Calculated properties

Crystal & Space group & System & Method & Remark & Result \\
\hline
amorphous oxide of In and Zn in the atomic ratio 1:2 & - & In atom (bonded to 5 O; 2.98 Å from the defect) at interstitial H (charge +1; as a hydroxyl; nearest metals Zn at 2.5 Å, In at 2.6 Å, Zn at 2.6 Å, Zn at 2.6 Å and In at 3.0 Å) & DFT (r2SCAN) & not checked against measurements; a learned potential made the glass; includes a lasting rearrangement of the glass; without the cell's charged background, about 0.2 eV higher per unit of positive charge; with the core hole its sign may differ & initial-state indium 1s core-electron binding energy minus its mean value in the film without defects 0.45 eV; In 1s BE shift (initial state only, same atom, defective minus pristine) -0.08 eV \\
otherwise unpassivated InP(110) surface & - & reaction CH3* + H* → CH4(g) (recombinative desorption) at two top atoms that face each other across a trough (In-CH3 and P-H), surface cell area 1.47 nm² & transition-state theory on r²SCAN+rVV10 & this method missed its lab check on barriers & common logarithm of the reaction rate constant over the barrier (s⁻¹) at T = 400 °C 4.8; common logarithm of the reaction rate constant over the barrier (s⁻¹) at T = 550 °C 6.2; common logarithm of the reaction rate constant over the barrier (s⁻¹) at T = 700 °C 7.1 \\
adsorbate-free Si(100) with buckled Si-Si dimers in a p(2×2) arrangement & - & C atom (bonded to N and 3 C; C-N 1.48 Å, C-C 1.52 to 1.53 Å) of intact adsorbed SiH2(NHtBu)2, at a coverage of 0.42/nm² & r²SCAN on r²SCAN+rVV10 geometries & at best metastable, as a reacted form is lower & C Bader charge (ground state) 0.41 e; Bader charge of C with the core hole (hole charge included) -0.69 e; adsorbate's uptake of Bader electrons in response to core ionisation (overstates the charge transfer) 0.17 \\
reaction Mo(C6H6)2* → Mo(cyclo[CCHCHCHCHCH])(C6H6)* + H* on Si-terminated tetragonal MoSi2(112) precovered with 3.6 N(CH3)2 per nm² & - & 1.65 nm² surface supercell & harmonic transition-state theory on r²SCAN+rVV10//rev-vdW-DF2 & the same calculation in rev-vdW-DF2 missed its lab check on clean surfaces' barriers; the surface itself rearranges; may be too fast, as any rise to the separated fragments isn't counted & log10 k$_{fwd}$ (s⁻¹) at 200 °C -0.3; log10 k$_{fwd}$ (s⁻¹) at 300 °C 1.8; log10 k$_{fwd}$ (s⁻¹) at 400 °C 3.3; decadic logarithm of the reactive sticking coefficient at 300 °C in the absence of blocking by the layer -7.9 \\
Ni on a Co site at the Σ5 (310)[001] symmetric tilt grain boundary of CaF2-type CoSi$_2$ & - & most compressed Co substitutional site, solute coverage 1/0.89 nm⁻² & DFT (r2SCAN) & not checked against measurements & bulk-to-segregation-site energy difference for the solute, substitutional in bulk CoSi$_2$ as reference (negative = exothermic segregation) 0.19 eV \\
bare (001) surface of monoclinic HfO$_2$ & - & O atom (in C2H5O; bonded to C, and to 2 Hf of the surface) of reacted Si(OEt)4 (split into C6H15O3Si (on Hf and O) and C2H5O (on Hf)), at a coverage of 0.95/nm² & PBEsol ΔSCF on r²SCAN+rVV10 geometries & not checked against measurements; the surface is metastable, as it has a lower form; other products may be lower & ΔBE(O 1s) vs. O bonded to C and Si in TEOS(g) -0.47 eV \\
α-cristobalite SiO$_2$(101) with a surface NH$_2$ density of 4.9 nm⁻² & - & etch step (*O)SiF3 + HF(g) → *OH + SiF4(g) (HF breaking the last Si-O back bond; once the site has reacted with 2 HF), 1.63 nm² supercell & transition-state theory on HSE06-D3(BJ)//r²SCAN+rVV10 with a CCSD(T) cluster correction & r2SCAN+rVV10 missed its lab check on barriers; the surface is metastable, as it has a lower form & decadic logarithm of the barrier-crossing frequency per vacant site in s⁻¹ from the gas at 1 Torr and 250 °C -4.5; decadic logarithm of the barrier-crossing frequency per vacant site in s⁻¹ from the gas at 1 Torr and 600 °C -1.9; log10 of the rate constant in s⁻¹ for reaction from the adsorbed state at 25 °C -10.7; log10 of the rate constant in s⁻¹ for reaction from the adsorbed state at 250 °C -0.8; log10 of the rate constant in s⁻¹ for reaction from the adsorbed state at 600 °C 4.5 \\
interstitial H atom near the interface of HfO$_2$ with GaN(0001) & - & a-HfO$_2$/GaN(000$\bar{1}$) (N face) interface 2, 4.6 Å into the a-HfO$_2$, 1 O bonded at q = +1, 3 Hf bonded at q = -1 & hybrid DFT (HSE06) & one site in one model; this method missed its lab check; includes rebonding & mass-weighted distortion ΔQ (+1/-1) 16.9 amu^½ Å \\
SiHMe3 adsorbed on bare GaN(10-10) & - & non-dissociative adsorption, θ = 1.01 nm⁻² & HSE06-D3//r²SCAN+rVV10 & not checked against measurements; at best metastable, as a reacted form is lower in r2SCAN+rVV10 & adsorption energy (negative if bound) -1.05 eV \\
3C-SiC (F-43m) with Tl on 6.25% of the C sites (3.0×10²¹ cm⁻³) & - & periodic array of neutral dopants, at the undoped r2SCAN lattice, no spin-orbit coupling & HSE06 on r²SCAN geometries & not checked against measurements; the valence band edge is ill-defined & calculated mean energy of the second-lowest impurity band in the gap above the valence band edge 1.77 eV; calculated E − E$_V$ at the bottom of the second-lowest in-gap impurity band 1.33 eV; calculated second-lowest in-gap impurity-band top, E − E$_{VBM}$ 2.29 eV; occupancy of the second-lowest band of impurity states in the forbidden gap 75 %; share on Tl of the second-lowest impurity band in the gap 31 %; projection onto Tl's neighbours of the second-lowest in-gap impurity band 25 % \\
a Ge dangling bond (backed by two O and one Ge) with B in place of the Ge near the interface of GeO2 on Ge(001) (model 2) & - & 1.2 Å into the amorphous GeO2 from interface 1 & hybrid DFT (HSE06) & one site in one model & net spin moment of the cell at charge +2 0.00 μB; shortest bond length of the B atom, to O, charge state +2 1.259 Å; atomic charge of B in the intrinsic atomic orbital basis, charge state +2 0.76 e \\
the reaction Ir(C2H4)2(acac)* → Ir(CH3C(O)CC(CH3)O)(C2H4)2* + H* on Ir(211) precovered with 7.7 NH per nm² & - & 1.82 nm² cell, acac: acetylacetonate & RPBE//rev-vdW-DF2 & the barrier may be far too high, as the path may not begin at the reactant's lowest pose & transition-state level on the energy profile, with the gas-phase reactant as zero 3.62 eV \\
pristine Rh(111) slab & - & band of the antisymmetric Hf-Cl stretch of Cl bonded to Hf and Rh (one mode per cell) at the reacting site after the step HfCl4 → HfCl3* + Cl*, 1.0 nm² supercell & r²SCAN+rVV10 & such values missed their lab check in r2SCAN+rVV10; noisy force constants; the product may have lower forms & band position (harmonic approximation) 321 1/cm \\
cubic W & No. 229 & randomly distributed substitutional S on W sites, c = 6.0/100 per lattice site, no phonons, direction-averaged & PBEsol + Kubo-Greenwood & spin-orbit coupling, which is left out, would probably raise it; not fully relaxed & ρ$_0$ 67.7 μΩ-cm; residual electrical resistivity normalized by defect concentration 11 μΩ cm per % of sites \\
H$_2$O$_2$ + SiF$_2$(OH)(GeH$_3$) → H$_2$O + SiF$_2$(OH)(OGeH$_3$) (in water) & - & purely implicit solvation in pure water, undissociated molecules at 1 M & r²SCAN-D4/SMD//B3LYP-D4 & checked against only a few measurements & Gibbs free energy of reaction at 25 °C -465.3 kJ/mol \\
2H-AlN & - & substitutional Be on the Al site, net magnetization 1 μB (q = 0), 0 μB (q = -1) & HISS & the carrier changes its orbital on the way; such barriers missed their lab check, and real ones can be far lower & Marcus barrier height for electron trapping at the defect with charge 0 2.47 eV; non-radiative hole-capture barrier by Marcus theory, starting from charge state -1 0.00 eV \\